{"compound": "At2Br", "space_group": "C2", "method": "r2SCAN+rVV10", "conduction-band density-of-states effective mass [mₑ]": 2.1, "conduction band effective density of states Nc at room temperature [cm⁻³]": 7.5e+19, "energy distance from the lowest conduction band to the next [eV]": 0.67, "effective hole mass [mₑ]": 1.5, "mdh* [mₑ]": 1.6, "effective valence band density of states (300 K) [cm⁻³]": 4.9e+19}
{"compound": "zinc manganese fluoride (ZnMnF₄)", "space_group": "P2₁/c", "method": "r2SCAN+U", "conduction-band density-of-states effective mass [mₑ]": 0.50, "conduction band effective density of states Nc at room temperature [cm⁻³]": 8.8e+18, "spacing of the two lowest conduction bands in the spin channel of the CBM [eV]": 1.36, "effective hole mass [mₑ]": 19, "mdh* [mₑ]": 18, "effective valence band density of states (300 K) [cm⁻³]": 1.9e+21}
{"compound": "cesium cobalt scandium telluride (CsCoScTe₃)", "space_group": "Cmcm", "method": "r2SCAN+rVV10", "conduction-band density-of-states effective mass [mₑ]": 6.4, "conduction band effective density of states Nc at room temperature [cm⁻³]": 4.1e+20, "spacing of the two lowest conduction bands in the spin channel of the CBM [eV]": 0.00, "effective hole mass [mₑ]": 0.54, "mdh* [mₑ]": 1.5, "effective valence band density of states (300 K) [cm⁻³]": 4.6e+19}
{"compound": "cesium thallium bromide (Cs₅TlBr₆)", "space_group": "C2/m", "method": "r2SCAN+rVV10", "conduction-band density-of-states effective mass [mₑ]": 2.4, "conduction band effective density of states Nc at room temperature [cm⁻³]": 9.1e+19, "energy distance from the lowest conduction band to the next [eV]": 0.20, "effective hole mass [mₑ]": 7.3, "mdh* [mₑ]": 9.8, "effective valence band density of states (300 K) [cm⁻³]": 7.7e+20}
{"compound": "CsPdRhF6", "space_group": "Imma", "method": "DFT (r2SCAN)", "conduction-band density-of-states effective mass [mₑ]": 5.9, "conduction band effective density of states Nc at room temperature [cm⁻³]": 3.6e+20, "spacing of the two lowest conduction bands in the spin channel of the CBM [eV]": 0.15, "effective hole mass [mₑ]": 11, "mdh* [mₑ]": 11, "effective valence band density of states (300 K) [cm⁻³]": 8.7e+20}
{"compound": "vanadium telluride (V₂Te₉)", "space_group": "C2/c", "method": "r2SCAN+rVV10", "conduction-band density-of-states effective mass [mₑ]": 1.4, "conduction band effective density of states Nc at room temperature [cm⁻³]": 4.3e+19, "spacing of the two lowest conduction bands in the spin channel of the CBM [eV]": 0.00, "effective hole mass [mₑ]": 6.1, "mdh* [mₑ]": 7.4, "effective valence band density of states (300 K) [cm⁻³]": 5e+20}
{"compound": "radium calcium magnesium arsenide (RaCaMgAs₂)", "space_group": "Cmc2₁", "method": "r2SCAN+rVV10", "conduction-band density-of-states effective mass [mₑ]": 0.45, "conduction band effective density of states Nc at room temperature [cm⁻³]": 7.7e+18, "energy distance from the lowest conduction band to the next [eV]": 1.15, "effective hole mass [mₑ]": 0.47, "mdh* [mₑ]": 0.68, "effective valence band density of states (300 K) [cm⁻³]": 1.4e+19}
{"compound": "thallium beryllium tin sulfide (Tl₂BeSnS₄)", "space_group": "I4̄", "method": "r2SCAN+rVV10", "conduction-band density-of-states effective mass [mₑ]": 5.4, "conduction band effective density of states Nc at room temperature [cm⁻³]": 3.1e+20, "energy distance from the lowest conduction band to the next [eV]": 0.26, "effective hole mass [mₑ]": 0.57, "mdh* [mₑ]": 0.88, "effective valence band density of states (300 K) [cm⁻³]": 2.1e+19}
{"compound": "C₁₀H₁₀FNO₃S", "space_group": "P1̄", "method": "r2SCAN+rVV10", "conduction-band density-of-states effective mass [mₑ]": 9.6, "conduction band effective density of states Nc at room temperature [cm⁻³]": 7.4e+20, "energy distance from the lowest conduction band to the next [eV]": 0.30, "effective hole mass [mₑ]": 4.1, "mdh* [mₑ]": 6.2, "effective valence band density of states (300 K) [cm⁻³]": 3.9e+20}
{"compound": "potassium copper hafnium bromide (KCu₂HfBr₈)", "space_group": "P1̄", "method": "r2SCAN+rVV10", "conduction-band density-of-states effective mass [mₑ]": 5.6, "conduction band effective density of states Nc at room temperature [cm⁻³]": 3.3e+20, "spacing of the two lowest conduction bands in the spin channel of the CBM [eV]": 2.06, "effective hole mass [mₑ]": 7.3, "mdh* [mₑ]": 6.5, "effective valence band density of states (300 K) [cm⁻³]": 4.1e+20}
{"compound": "iron palladium oxide (Fe₂PdO₅)", "space_group": "C2/c", "method": "r2SCAN+U", "conduction-band density-of-states effective mass [mₑ]": 1.1, "conduction band effective density of states Nc at room temperature [cm⁻³]": 2.8e+19, "spacing of the two lowest conduction bands in the spin channel of the CBM [eV]": 0.13, "effective hole mass [mₑ]": 3.4, "mdh* [mₑ]": 5.7, "effective valence band density of states (300 K) [cm⁻³]": 3.4e+20}
{"compound": "nickel scandium bromide (NiSc₆Br₁₀)", "space_group": "P1̄", "method": "r2SCAN+rVV10", "conduction-band density-of-states effective mass [mₑ]": 2.5, "conduction band effective density of states Nc at room temperature [cm⁻³]": 1e+20, "energy distance from the lowest conduction band to the next [eV]": 0.00, "effective hole mass [mₑ]": 2.4, "mdh* [mₑ]": 3.4, "effective valence band density of states (300 K) [cm⁻³]": 1.6e+20}